Relaxed structures from a DFT study of interstitial Si at the Si core of the basal 90° Shockley partial in SiC (P63mc)

They can include metastable forms and reference structures, such as a clean host or a free molecule. Learned potentials proposed many of the starting structures, and made any amorphous part.

The defect in the dipole's cell (C448Si449, charge +2), relaxed in r2SCAN:
897
Lattice="19.5304 -20.1947 -1.4829 17.7455 20.1947 1.5496 0 0 12.3107" pbc="T T T"
C 7.016 -2.983 -0.083
Si 5.341 -2.255 -0.101
C 19.124 -17.968 -0.018
Si 20.921 -17.343 -0.024
C 15.7 -15.423 0
C 20.995 -15.448 -0.003
Si 17.475 -14.799 0.002
Si 22.786 -14.824 0
C 17.503 -12.907 0.019
C 22.819 -12.917 0.024
Si 15.74 -12.275 0.022
Si 21.045 -12.286 0.024
Si 26.392 -12.311 0.045
C 10.427 -10.422 0.027
C 15.734 -10.398 0.037
C 21.051 -10.39 0.041
C 26.401 -10.388 0.049
Si 13.96 -9.781 0.037
Si 19.269 -9.763 0.042
Si 24.619 -9.748 0.047
C 8.646 -7.959 0.006
C 29.975 -7.811 0.048
Si 10.417 -7.361 0.039
C 31.826 -5.315 0.035
Si 6.938 -4.856 -0.032
Si 28.187 -4.568 0.038
C 33.779 -2.816 0.013
C 28.19 -2.584 0.004
Si 32.033 -2.147 0.019
C 13.935 -7.904 0.053
C 19.242 -7.866 0.059
C 24.614 -7.826 0.059
Si 15.688 -7.262 0.06
Si 21.01 -7.238 0.062
Si 26.398 -7.18 0.063
C 10.409 -5.513 0.062
C 15.633 -5.379 0.082
C 20.95 -5.345 0.08
C 26.383 -5.246 0.073
Si 12.133 -4.822 0.083
Si 17.376 -4.731 0.085
Si 22.711 -4.706 0.09
C 12.078 -2.937 0.129
C 17.258 -2.838 0.105
C 22.568 -2.809 0.129
Si 15.462 -2.22 0.118
Si 20.743 -2.19 0.113
Si 26.224 -2.068 0.132
C 15.236 -0.334 0.144
C 20.549 -0.306 0.117
Si 18.739 0.325 0.115
Si 10.316 -2.409 0.154
C 25.838 -0.225 0.243
Si 13.412 0.28 0.193
Si 24.031 0.37 0.156
C 9.893 -0.575 0.451
C 8.31 -0.559 1.102
Si 7.891 -2.393 1.443
C 2.946 -0.318 1.42
C 29.67 -0.193 1.388
Si 4.771 0.293 1.369
C 4.948 2.186 1.434
Si 6.785 2.77 1.44
Si 18.264 -17.33 1.522
C 23.665 -15.467 1.535
C 18.338 -15.44 1.538
Si 14.842 -14.776 1.541
Si 20.121 -14.811 1.539
Si 7.766 -7.355 1.539
C 7.78 -5.5 1.522
C 4.448 -2.878 1.451
C 31.019 -2.755 1.545
Si 2.729 -2.214 1.457
Si 34.705 -2.185 1.547
Si 29.231 -2.046 1.531
C 34.923 -0.292 1.533
Si 36.719 0.335 1.525
Si 31.461 0.391 1.481
C 31.608 2.277 1.529
Si 33.385 2.887 1.535
Si 28.174 3.028 1.548
C 6.825 4.681 1.495
C 12.207 9.786 1.55
Si 10.432 10.444 1.542
C 15.805 12.31 1.533
C 21.103 12.279 1.535
Si 17.592 12.93 1.53
Si 22.874 12.883 1.535
Si 12.251 12.975 1.531
C 17.655 14.822 1.511
C 22.912 14.759 1.513
Si 19.447 15.45 1.505
Si 14.123 15.482 1.512
C 19.571 17.347 1.476
Si 17.834 17.996 1.482
C 14.859 -12.896 1.558
C 20.155 -12.912 1.559
C 25.492 -12.939 1.577
Si 13.093 -12.274 1.56
Si 18.386 -12.283 1.561
Si 23.716 -12.294 1.568
C 13.086 -10.41 1.573
C 18.387 -10.395 1.578
C 23.726 -10.385 1.582
Si 11.311 -9.811 1.569
Si 16.61 -9.767 1.579
Si 21.94 -9.756 1.582
Si 27.293 -9.745 1.592
C 11.298 -7.951 1.578
C 16.581 -7.878 1.596
C 21.923 -7.85 1.597
C 27.297 -7.811 1.596
Si 13.047 -7.301 1.593
Si 18.341 -7.247 1.6
Si 23.7 -7.214 1.601
Si 29.083 -7.167 1.589
C 13.011 -5.429 1.618
C 18.28 -5.359 1.619
C 23.656 -5.31 1.616
C 29.097 -5.225 1.576
Si 9.541 -4.921 1.602
Si 14.741 -4.755 1.625
Si 20.032 -4.72 1.623
Si 30.939 -4.658 1.57
Si 25.436 -4.65 1.622
C 19.902 -2.827 1.643
C 25.342 -2.748 1.648
Si 18.094 -2.203 1.645
C 10.506 2.087 1.647
C 15.925 2.203 1.641
C 21.239 2.227 1.627
C 26.437 2.379 1.621
Si 12.296 2.772 1.644
Si 17.684 2.84 1.628
Si 22.976 2.875 1.624
C 12.234 4.676 1.601
C 17.608 4.728 1.602
C 22.919 4.754 1.598
C 28.182 4.867 1.555
Si 8.63 5.291 1.56
Si 14.016 5.335 1.599
Si 19.371 5.367 1.597
Si 24.662 5.422 1.587
Si 29.955 5.453 1.555
C 8.639 7.227 1.554
C 13.99 7.244 1.575
C 19.337 7.257 1.577
C 24.644 7.289 1.574
C 29.956 7.317 1.568
Si 12.204 7.868 1.568
Si 17.556 7.881 1.574
Si 22.868 7.89 1.574
Si 28.181 7.918 1.57
C 17.552 9.771 1.555
C 22.857 9.759 1.56
Si 15.779 10.408 1.551
Si 21.09 10.394 1.554
Si 26.396 10.374 1.566
C 9.557 -3.09 1.665
C 14.639 -2.862 1.655
Si 12.856 -2.261 1.677
Si 23.462 -2.159 1.65
C 17.891 -0.318 1.652
C 23.2 -0.283 1.675
Si 16.081 0.31 1.671
Si 21.389 0.339 1.654
C 12.567 -0.378 1.76
Si 26.634 0.538 1.844
Si 10.698 0.186 1.89
Si 7.497 0.207 2.749
C 5.628 -0.36 2.879
Si 28.841 0.552 2.859
Si 6.938 -4.856 3.046
C 7.016 -2.983 2.995
Si 5.341 -2.255 2.977
C 32.255 -0.26 3.035
Si 2.095 0.322 2.97
C 7.689 2.107 2.969
C 2.256 2.215 2.991
Si 4.069 2.828 2.982
Si 5.937 5.336 3.035
C 20.297 14.804 3.048
Si 22.078 15.419 3.043
Si 16.795 15.463 3.047
C 16.92 17.361 3.027
C 19.12 -17.968 3.057
Si 20.918 -17.343 3.051
C 15.696 -15.425 3.077
C 20.993 -15.449 3.073
Si 17.472 -14.8 3.079
Si 22.785 -14.825 3.077
C 17.502 -12.909 3.097
C 22.819 -12.918 3.101
Si 15.739 -12.277 3.099
Si 21.045 -12.286 3.101
Si 26.392 -12.311 3.123
C 10.427 -10.425 3.106
C 15.734 -10.4 3.115
C 21.051 -10.39 3.117
C 26.4 -10.389 3.128
Si 13.96 -9.782 3.115
Si 19.27 -9.762 3.119
Si 24.619 -9.748 3.124
C 8.646 -7.96 3.084
C 13.935 -7.905 3.13
C 19.243 -7.865 3.136
C 24.613 -7.827 3.137
C 29.975 -7.816 3.129
Si 10.417 -7.361 3.116
Si 15.687 -7.262 3.138
Si 21.012 -7.235 3.139
Si 26.397 -7.179 3.138
C 10.409 -5.513 3.139
C 26.38 -5.254 3.148
C 31.82 -5.311 3.112
Si 28.18 -4.575 3.114
C 33.754 -2.809 3.085
C 28.169 -2.596 3.087
Si 31.99 -2.147 3.077
Si 34.063 0.352 3.057
C 34.222 2.241 3.071
C 29.015 2.393 3.065
Si 9.544 2.695 3.138
Si 30.78 2.946 3.069
C 9.529 4.631 3.117
C 14.93 4.713 3.143
C 20.269 4.737 3.138
C 25.546 4.82 3.13
C 30.818 4.814 3.088
Si 11.319 5.3 3.13
Si 16.702 5.356 3.137
Si 22.023 5.382 3.132
Si 27.301 5.463 3.101
C 11.311 7.226 3.108
C 16.669 7.253 3.116
C 21.995 7.263 3.116
C 27.295 7.318 3.107
Si 9.533 7.87 3.093
Si 14.883 7.875 3.111
Si 20.217 7.883 3.113
Si 25.519 7.906 3.112
C 9.539 9.798 3.081
C 14.883 9.775 3.092
C 20.209 9.764 3.096
C 25.51 9.764 3.106
Si 13.108 10.419 3.087
Si 18.44 10.402 3.091
Si 23.738 10.381 3.097
C 13.131 12.333 3.072
C 18.462 12.297 3.072
C 23.74 12.253 3.079
Si 14.928 12.943 3.069
Si 20.239 12.915 3.069
C 14.988 14.84 3.054
C 15.633 -5.379 3.16
C 20.954 -5.341 3.155
Si 12.132 -4.822 3.161
Si 17.375 -4.731 3.162
Si 22.719 -4.7 3.157
C 12.078 -2.937 3.207
C 17.255 -2.838 3.181
C 22.595 -2.806 3.174
Si 10.316 -2.409 3.232
Si 15.461 -2.219 3.195
Si 20.759 -2.189 3.174
Si 26.213 -2.082 3.189
C 15.237 -0.334 3.221
C 20.532 -0.307 3.177
Si 18.733 0.324 3.183
Si 24.009 0.368 3.228
C 13.236 2.173 3.194
C 18.589 2.216 3.168
C 23.859 2.256 3.169
Si 15.007 2.821 3.176
Si 20.337 2.854 3.16
Si 25.565 2.964 3.153
C 25.814 -0.23 3.317
Si 13.412 0.28 3.271
C 9.894 -0.575 3.529
C 8.31 -0.559 4.18
Si 4.772 0.293 4.447
C 4.448 -2.879 4.529
Si 7.892 -2.393 4.521
Si 2.729 -2.215 4.534
C 2.948 -0.319 4.498
C 29.595 -0.181 4.467
C 4.948 2.186 4.512
Si 6.785 2.77 4.518
C 18.033 19.891 4.541
Si 18.265 -17.329 4.597
C 23.665 -15.468 4.612
C 18.338 -15.439 4.614
Si 14.841 -14.776 4.619
Si 20.121 -14.81 4.615
C 14.858 -12.897 4.636
C 20.155 -12.912 4.636
Si 13.092 -12.276 4.637
Si 18.387 -12.283 4.638
Si 23.716 -12.294 4.645
Si 11.311 -9.812 4.647
Si 7.767 -7.355 4.616
C 7.78 -5.5 4.6
Si 30.933 -4.656 4.646
C 31.008 -2.749 4.625
Si 34.699 -2.184 4.613
Si 29.213 -2.042 4.586
C 34.904 -0.29 4.592
Si 36.71 0.335 4.594
Si 31.414 0.395 4.55
C 31.596 2.276 4.603
Si 33.376 2.885 4.609
Si 28.174 3.014 4.619
C 6.825 4.681 4.573
C 28.18 4.857 4.632
Si 8.63 5.291 4.638
Si 29.953 5.447 4.631
C 8.639 7.227 4.631
C 29.955 7.313 4.646
Si 12.204 7.868 4.645
Si 28.18 7.915 4.648
C 12.207 9.784 4.628
C 17.552 9.77 4.633
C 22.857 9.759 4.638
Si 10.432 10.442 4.62
Si 15.779 10.407 4.628
Si 21.09 10.394 4.632
Si 26.396 10.373 4.644
C 15.805 12.309 4.61
C 21.103 12.279 4.612
Si 17.592 12.929 4.607
Si 22.874 12.883 4.613
Si 12.248 12.977 4.608
C 17.655 14.822 4.588
C 22.913 14.759 4.591
Si 19.448 15.449 4.582
Si 14.114 15.486 4.588
C 19.572 17.346 4.553
Si 17.836 17.995 4.558
C 25.492 -12.939 4.655
C 13.086 -10.412 4.65
C 18.387 -10.395 4.654
C 23.725 -10.385 4.66
Si 16.611 -9.767 4.656
Si 21.94 -9.757 4.66
Si 27.293 -9.745 4.67
C 11.298 -7.952 4.656
C 16.581 -7.878 4.673
C 21.922 -7.851 4.675
C 27.296 -7.81 4.675
Si 13.048 -7.301 4.671
Si 18.341 -7.246 4.677
Si 23.698 -7.215 4.677
Si 29.082 -7.167 4.666
C 13.012 -5.428 4.696
C 18.28 -5.358 4.696
C 23.652 -5.312 4.692
C 29.093 -5.225 4.657
Si 9.541 -4.921 4.679
Si 14.741 -4.754 4.703
Si 20.033 -4.719 4.696
Si 25.43 -4.655 4.687
C 9.557 -3.09 4.743
C 14.639 -2.861 4.733
C 19.904 -2.824 4.708
C 25.327 -2.76 4.716
Si 18.095 -2.202 4.717
Si 23.444 -2.16 4.708
C 17.894 -0.316 4.729
C 23.127 -0.288 4.721
Si 16.082 0.31 4.749
Si 21.351 0.338 4.712
C 10.507 2.087 4.724
C 15.925 2.203 4.719
C 21.228 2.229 4.702
C 26.432 2.371 4.695
Si 12.297 2.772 4.721
Si 17.684 2.84 4.705
Si 22.963 2.882 4.694
C 12.234 4.676 4.679
C 17.608 4.727 4.68
C 22.914 4.758 4.675
Si 14.016 5.334 4.676
Si 19.37 5.367 4.674
Si 24.658 5.424 4.665
C 13.991 7.243 4.653
C 19.338 7.257 4.655
C 24.643 7.29 4.655
Si 17.556 7.88 4.652
Si 22.867 7.89 4.653
Si 12.857 -2.261 4.755
C 12.567 -0.377 4.837
Si 26.563 0.527 4.896
Si 10.698 0.186 4.968
Si 7.497 0.207 5.827
C 5.628 -0.36 5.957
Si 2.093 0.322 6.045
Si 28.801 0.547 5.997
C 7.689 2.107 6.047
C 19.122 -17.967 6.132
Si 20.919 -17.343 6.128
Si 6.938 -4.856 6.124
C 7.016 -2.983 6.073
Si 5.341 -2.255 6.055
Si 32.018 -2.146 6.133
C 32.259 -0.259 6.092
Si 34.068 0.355 6.122
C 2.255 2.214 6.067
C 34.222 2.242 6.145
C 29.017 2.386 6.143
Si 4.068 2.828 6.059
Si 30.781 2.943 6.145
Si 5.937 5.335 6.113
C 13.131 12.333 6.149
C 18.462 12.297 6.149
Si 14.928 12.944 6.145
Si 20.24 12.915 6.147
C 14.987 14.841 6.128
C 20.297 14.804 6.125
Si 22.078 15.419 6.121
Si 16.794 15.464 6.123
C 16.917 17.362 6.1
C 15.701 -15.421 6.155
C 20.994 -15.448 6.15
Si 17.477 -14.797 6.156
Si 22.786 -14.825 6.155
C 17.504 -12.906 6.174
C 22.819 -12.917 6.179
Si 15.74 -12.275 6.176
Si 21.045 -12.286 6.178
Si 26.392 -12.311 6.201
C 10.427 -10.425 6.183
C 15.735 -10.398 6.191
C 21.051 -10.39 6.195
C 26.4 -10.388 6.206
Si 13.961 -9.782 6.192
Si 19.269 -9.762 6.196
Si 24.618 -9.748 6.202
C 8.646 -7.96 6.161
C 13.936 -7.905 6.208
C 19.242 -7.866 6.213
C 24.612 -7.826 6.214
C 29.975 -7.812 6.208
Si 10.417 -7.361 6.194
Si 15.688 -7.261 6.215
Si 21.01 -7.237 6.215
Si 26.396 -7.179 6.214
C 10.409 -5.513 6.217
C 15.634 -5.378 6.237
C 20.949 -5.343 6.232
C 31.822 -5.313 6.185
C 26.376 -5.244 6.225
Si 12.133 -4.821 6.239
Si 17.377 -4.73 6.239
Si 22.71 -4.705 6.229
Si 28.179 -4.571 6.189
C 22.566 -2.808 6.234
C 33.767 -2.81 6.155
C 28.177 -2.583 6.172
Si 20.74 -2.186 6.245
Si 26.18 -2.075 6.243
C 18.587 2.216 6.248
C 23.843 2.258 6.24
Si 9.544 2.695 6.216
Si 20.334 2.855 6.238
Si 25.555 2.964 6.218
C 9.529 4.631 6.195
C 14.93 4.713 6.221
C 20.268 4.737 6.217
C 25.544 4.814 6.209
C 30.817 4.81 6.167
Si 11.319 5.3 6.208
Si 16.702 5.356 6.215
Si 22.021 5.382 6.211
Si 27.303 5.453 6.18
C 11.311 7.226 6.186
C 16.669 7.253 6.194
C 21.994 7.263 6.195
C 27.296 7.31 6.186
Si 9.533 7.87 6.171
Si 14.883 7.875 6.189
Si 20.217 7.883 6.191
Si 25.52 7.904 6.191
C 9.538 9.798 6.16
C 14.883 9.775 6.17
C 20.209 9.764 6.174
C 25.511 9.762 6.184
Si 13.108 10.418 6.164
Si 18.44 10.402 6.169
Si 23.738 10.38 6.175
C 23.74 12.252 6.157
C 12.079 -2.936 6.285
C 17.26 -2.837 6.258
Si 10.317 -2.409 6.31
Si 15.463 -2.219 6.272
C 15.239 -0.334 6.299
C 20.532 -0.304 6.263
C 25.621 -0.263 6.269
Si 13.413 0.28 6.349
Si 18.73 0.325 6.266
Si 23.899 0.37 6.255
C 13.237 2.173 6.272
Si 15.007 2.821 6.254
C 9.894 -0.575 6.606
C 8.31 -0.559 7.258
Si 4.771 0.293 7.524
C 4.447 -2.878 7.606
Si 7.892 -2.393 7.598
Si 2.728 -2.214 7.611
Si 29.347 -2.048 7.595
C 2.945 -0.318 7.574
C 29.676 -0.158 7.568
Si 31.486 0.403 7.631
C 4.947 2.186 7.589
Si 6.784 2.77 7.595
C 19.57 17.347 7.629
Si 17.833 17.996 7.633
C 18.028 19.892 7.612
Si 18.273 -17.327 7.676
C 23.665 -15.467 7.69
C 18.342 -15.437 7.692
Si 14.852 -14.768 7.698
Si 20.123 -14.809 7.693
C 14.861 -12.892 7.713
C 20.156 -12.911 7.713
C 25.492 -12.939 7.732
Si 13.094 -12.274 7.714
Si 18.388 -12.281 7.716
Si 23.716 -12.293 7.723
C 13.086 -10.411 7.727
C 18.387 -10.394 7.732
C 23.725 -10.384 7.738
Si 11.311 -9.811 7.724
Si 16.611 -9.766 7.734
Si 21.938 -9.758 7.737
Si 27.293 -9.743 7.748
C 11.298 -7.951 7.733
Si 7.767 -7.355 7.694
Si 13.048 -7.301 7.748
Si 29.084 -7.165 7.745
C 7.78 -5.5 7.677
C 29.097 -5.205 7.735
Si 30.952 -4.662 7.723
C 31.074 -2.758 7.69
Si 34.703 -2.183 7.691
C 34.908 -0.289 7.663
Si 36.713 0.336 7.668
Si 26.409 0.504 7.691
C 31.611 2.285 7.684
Si 33.391 2.892 7.688
Si 28.186 2.992 7.693
C 6.825 4.681 7.65
C 28.18 4.838 7.715
Si 8.63 5.291 7.716
Si 24.66 5.419 7.747
Si 29.953 5.445 7.709
C 8.638 7.227 7.709
C 13.99 7.243 7.731
C 19.337 7.257 7.733
C 24.643 7.285 7.733
C 29.953 7.31 7.724
Si 12.204 7.868 7.723
Si 17.556 7.88 7.73
Si 22.868 7.889 7.731
Si 28.18 7.915 7.725
C 12.207 9.785 7.705
C 17.552 9.771 7.711
C 22.858 9.758 7.716
Si 10.432 10.443 7.698
Si 15.779 10.408 7.706
Si 21.09 10.393 7.71
Si 26.396 10.374 7.722
C 15.805 12.31 7.687
C 21.103 12.278 7.69
Si 17.592 12.93 7.684
Si 22.874 12.883 7.691
Si 12.25 12.976 7.684
C 17.654 14.823 7.665
C 22.913 14.759 7.668
Si 19.447 15.45 7.659
Si 14.119 15.484 7.663
C 16.581 -7.877 7.751
C 21.918 -7.853 7.753
C 27.297 -7.803 7.753
Si 18.341 -7.246 7.755
Si 23.692 -7.221 7.754
C 13.012 -5.428 7.773
C 18.281 -5.358 7.774
C 23.64 -5.318 7.769
Si 9.541 -4.92 7.757
Si 14.742 -4.754 7.781
Si 20.032 -4.718 7.775
Si 25.409 -4.677 7.758
C 9.557 -3.09 7.821
C 14.641 -2.861 7.81
C 19.908 -2.823 7.792
C 25.24 -2.771 7.752
Si 12.858 -2.261 7.833
Si 18.096 -2.201 7.798
Si 23.36 -2.155 7.768
C 17.895 -0.316 7.811
C 23.143 -0.28 7.826
Si 16.083 0.311 7.829
Si 21.348 0.344 7.809
C 10.507 2.087 7.802
C 15.925 2.203 7.798
C 21.227 2.231 7.783
C 26.445 2.338 7.761
Si 12.297 2.772 7.799
Si 17.683 2.841 7.784
Si 22.961 2.882 7.773
C 12.234 4.676 7.756
C 17.608 4.727 7.759
C 22.915 4.756 7.755
Si 14.016 5.335 7.754
Si 19.37 5.367 7.753
C 12.568 -0.377 7.915
Si 10.698 0.186 8.046
Si 7.496 0.207 8.904
Si 27.575 -0.812 8.977
C 5.627 -0.36 9.034
C 7.016 -2.983 9.15
Si 5.341 -2.255 9.132
Si 2.093 0.323 9.122
C 7.689 2.107 9.125
C 2.255 2.215 9.145
Si 4.068 2.828 9.136
C 19.125 -17.966 9.213
Si 20.921 -17.342 9.207
C 15.707 -15.416 9.234
C 20.995 -15.448 9.229
Si 17.481 -14.794 9.236
Si 22.786 -14.824 9.233
C 8.646 -7.959 9.239
Si 6.938 -4.856 9.201
C 33.775 -2.811 9.239
C 28.349 -2.514 9.245
Si 32.031 -2.139 9.235
C 32.298 -0.252 9.186
Si 34.093 0.356 9.205
Si 29.181 0.616 9.225
C 34.233 2.245 9.225
C 29.039 2.415 9.244
Si 30.82 2.971 9.235
C 30.826 4.825 9.248
Si 5.937 5.336 9.191
Si 9.532 7.87 9.249
C 9.538 9.799 9.238
C 14.883 9.775 9.248
Si 13.108 10.419 9.241
Si 18.44 10.402 9.246
C 13.131 12.334 9.226
C 18.462 12.297 9.227
C 23.74 12.252 9.235
Si 14.929 12.944 9.223
Si 20.24 12.915 9.225
C 14.988 14.842 9.205
C 20.297 14.804 9.203
Si 22.078 15.419 9.198
Si 16.795 15.464 9.2
C 16.918 17.363 9.177
C 17.505 -12.905 9.252
C 22.819 -12.917 9.257
Si 15.742 -12.274 9.255
Si 21.045 -12.287 9.256
Si 26.392 -12.311 9.278
C 10.427 -10.424 9.259
C 15.735 -10.397 9.27
C 21.05 -10.391 9.273
C 26.4 -10.387 9.283
Si 13.961 -9.781 9.27
Si 19.269 -9.762 9.275
Si 24.619 -9.747 9.28
C 13.935 -7.904 9.285
C 19.241 -7.865 9.291
C 24.614 -7.82 9.292
C 29.976 -7.811 9.283
Si 10.417 -7.361 9.271
Si 15.688 -7.261 9.293
Si 21.009 -7.238 9.294
Si 26.398 -7.175 9.293
C 10.409 -5.513 9.294
C 15.634 -5.378 9.315
C 20.949 -5.342 9.312
C 31.828 -5.312 9.265
C 26.373 -5.215 9.304
Si 12.133 -4.821 9.316
Si 17.376 -4.73 9.317
Si 22.71 -4.708 9.316
Si 28.182 -4.573 9.267
C 17.26 -2.837 9.338
C 22.579 -2.803 9.34
Si 20.74 -2.186 9.337
Si 18.732 0.326 9.35
C 18.589 2.216 9.327
C 23.857 2.255 9.318
Si 9.544 2.695 9.294
Si 15.007 2.821 9.333
Si 20.335 2.856 9.32
Si 25.575 2.937 9.313
C 9.529 4.631 9.272
C 14.93 4.713 9.299
C 20.268 4.737 9.296
C 25.551 4.797 9.281
Si 11.319 5.3 9.286
Si 16.702 5.356 9.293
Si 22.022 5.381 9.291
Si 27.303 5.454 9.257
C 11.311 7.227 9.264
C 16.669 7.253 9.272
C 21.994 7.261 9.272
C 27.295 7.311 9.261
Si 14.883 7.875 9.267
Si 20.217 7.882 9.269
Si 25.52 7.905 9.267
C 20.209 9.764 9.252
C 25.511 9.762 9.261
Si 23.738 10.38 9.253
C 12.079 -2.936 9.362
Si 10.317 -2.409 9.388
Si 15.463 -2.219 9.351
Si 25.684 -2.128 9.369
C 15.239 -0.334 9.378
C 20.538 -0.304 9.353
Si 13.413 0.28 9.427
Si 23.944 0.39 9.37
C 13.237 2.173 9.35
C 25.756 -0.246 9.47
C 9.893 -0.575 9.684
C 8.31 -0.559 10.335
Si 4.77 0.294 10.602
C 4.447 -2.878 10.683
Si 7.891 -2.393 10.676
Si 2.727 -2.214 10.689
C 2.944 -0.318 10.652
C 29.835 -0.174 10.739
C 4.947 2.186 10.667
Si 6.784 2.77 10.673
C 6.825 4.681 10.728
C 17.655 14.823 10.743
C 22.912 14.759 10.746
Si 19.447 15.45 10.737
Si 14.124 15.485 10.743
C 19.57 17.347 10.707
Si 17.834 17.996 10.712
C 18.027 19.893 10.689
Si 18.274 -17.327 10.757
C 23.665 -15.467 10.768
C 18.343 -15.437 10.771
Si 14.847 -14.771 10.776
Si 20.124 -14.809 10.772
C 14.861 -12.893 10.791
C 20.156 -12.911 10.792
C 25.492 -12.939 10.81
Si 13.095 -12.271 10.793
Si 18.388 -12.282 10.795
Si 23.716 -12.293 10.801
C 13.087 -10.409 10.805
C 18.387 -10.394 10.811
C 23.725 -10.383 10.815
Si 11.311 -9.811 10.802
Si 16.611 -9.766 10.812
Si 21.938 -9.759 10.815
Si 27.293 -9.743 10.824
C 11.298 -7.951 10.811
C 16.581 -7.878 10.829
C 21.919 -7.854 10.83
C 27.297 -7.802 10.828
Si 7.766 -7.355 10.771
Si 13.048 -7.301 10.826
Si 18.341 -7.247 10.834
Si 23.693 -7.221 10.835
Si 29.084 -7.164 10.818
C 7.78 -5.5 10.755
C 29.099 -5.202 10.804
Si 9.541 -4.921 10.835
Si 30.956 -4.66 10.804
C 31.078 -2.762 10.792
Si 34.708 -2.183 10.777
Si 29.349 -2.024 10.831
C 34.918 -0.289 10.752
Si 36.718 0.336 10.751
Si 31.569 0.405 10.764
C 31.632 2.291 10.77
C 26.454 2.354 10.844
Si 33.405 2.898 10.771
Si 28.182 3.029 10.798
C 12.234 4.676 10.834
C 17.608 4.727 10.837
C 22.919 4.753 10.831
C 28.184 4.864 10.79
Si 8.629 5.291 10.793
Si 14.016 5.335 10.832
Si 19.37 5.367 10.832
Si 24.664 5.416 10.82
Si 29.957 5.455 10.791
C 8.638 7.227 10.787
C 13.99 7.244 10.809
C 19.337 7.257 10.811
C 24.645 7.284 10.807
C 29.956 7.317 10.802
Si 12.204 7.868 10.801
Si 17.556 7.881 10.807
Si 22.869 7.888 10.808
Si 28.18 7.917 10.802
C 12.207 9.785 10.783
C 17.552 9.771 10.788
C 22.858 9.758 10.794
Si 10.432 10.443 10.775
Si 15.779 10.408 10.783
Si 21.09 10.393 10.787
Si 26.396 10.374 10.799
C 15.805 12.31 10.765
C 21.103 12.279 10.768
Si 17.592 12.93 10.762
Si 22.874 12.883 10.768
Si 12.253 12.975 10.763
C 13.012 -5.428 10.851
C 18.28 -5.358 10.852
C 23.642 -5.32 10.851
Si 14.741 -4.755 10.858
Si 20.032 -4.72 10.856
Si 25.413 -4.681 10.871
C 9.557 -3.09 10.898
C 14.64 -2.862 10.888
C 19.907 -2.825 10.876
Si 12.857 -2.261 10.91
Si 18.096 -2.202 10.879
Si 23.368 -2.158 10.916
C 17.896 -0.317 10.891
C 23.187 -0.281 10.916
Si 16.083 0.31 10.908
Si 21.373 0.344 10.894
C 10.506 2.087 10.88
C 15.926 2.203 10.876
C 21.236 2.229 10.861
Si 12.296 2.772 10.877
Si 17.684 2.841 10.863
Si 22.972 2.878 10.864
C 25.246 -2.781 10.959
C 12.567 -0.378 10.992
Si 10.698 0.186 11.123
Si 26.678 0.524 11.097
Si 7.496 0.207 11.982
C 5.627 -0.36 12.112
Si 28.91 0.559 12.144
Si 2.093 0.322 12.202
C 7.689 2.107 12.202
C 2.256 2.215 12.224
Si 4.068 2.828 12.215
C 32.335 -0.265 12.298
Si 34.108 0.353 12.304
C 34.237 2.244 12.308
C 29.03 2.404 12.311
Si 30.796 2.954 12.312
C 9.529 4.631 12.35
C 30.823 4.82 12.323
Si 5.937 5.336 12.269
Si 27.303 5.465 12.336
C 11.311 7.227 12.341
C 16.669 7.254 12.349
C 21.995 7.261 12.349
C 27.295 7.32 12.34
Si 9.532 7.87 12.326
Si 14.883 7.875 12.345
Si 20.218 7.882 12.346
Si 25.519 7.906 12.344
C 9.538 9.799 12.314
C 14.883 9.775 12.325
C 20.209 9.764 12.329
C 25.51 9.764 12.338
Si 13.108 10.419 12.32
Si 18.44 10.402 12.324
Si 23.738 10.381 12.33
C 13.132 12.333 12.304
C 18.462 12.297 12.304
C 23.74 12.253 12.312
Si 14.929 12.943 12.301
Si 20.239 12.915 12.302
C 14.989 14.84 12.284
C 20.296 14.804 12.281
Si 22.078 15.419 12.276
Si 16.797 15.464 12.279
C 16.921 17.361 12.258
C 13.236 2.173 12.428
C 18.592 2.216 12.404
C 23.866 2.253 12.398
Si 9.544 2.695 12.371
Si 15.007 2.821 12.41
Si 20.34 2.854 12.399
Si 25.573 2.954 12.391
C 14.93 4.713 12.376
C 20.27 4.736 12.373
C 25.551 4.812 12.358
Si 11.319 5.3 12.363
Si 16.702 5.356 12.371
Si 22.024 5.38 12.368
C 18.029 19.892 13.772
